formula & space group & method & result \\
\hline
AlSiP & R3m & r2SCAN & minimum silicon–phosphorus bond distance d$_{min}$ 2.29 Å; minimum aluminum–phosphorus bond distance d$_{min}$ 2.36 Å; d$_{NN}$(Si–Si) 2.36 Å \\
LiAsF$_6$·3H$_2$O & P6$_3$mc, No. 186 & r2SCAN+rVV10 & minimum hydrogen–oxygen bond distance d$_{min}$ 0.97 Å; minimum arsenic–fluorine bond distance d$_{min}$ 1.74 Å; minimum lithium–oxygen bond distance d$_{min}$ 2.07 Å \\
NaPrTe$_2$ & Fd-3m, No. 227 & r2SCAN+rVV10 & minimum praseodymium–tellurium bond distance d$_{min}$ 3.20 Å; minimum sodium–tellurium bond distance d$_{min}$ 3.24 Å \\
zirconium pentatelluride & Cm, No. 8 & r2SCAN+rVV10 & d$_{NN}$(Te–Te) 2.91 Å; minimum zirconium–tellurium bond distance d$_{min}$ 2.94 Å \\
Ag$_2$P$_2$O$_7$ & C2/m, No. 12 & r2SCAN & minimum phosphorus–oxygen bond distance d$_{min}$ 1.51 Å; minimum silver–oxygen bond distance d$_{min}$ 2.12 Å \\
6H-cadmium iodide & P3m1, No. 156 & r2SCAN+rVV10 & minimum cadmium–iodine bond distance d$_{min}$ 2.99 Å \\
barium metaniobate & P-31m, No. 162 & r2SCAN & minimum niobium–oxygen bond distance d$_{min}$ 1.99 Å; minimum barium–oxygen bond distance d$_{min}$ 2.73 Å \\
AgAlGeS4 & I-4 & r2SCAN & minimum germanium–sulfur bond distance d$_{min}$ 2.23 Å; minimum aluminum–sulfur bond distance d$_{min}$ 2.26 Å; minimum silver–sulfur bond distance d$_{min}$ 2.55 Å \\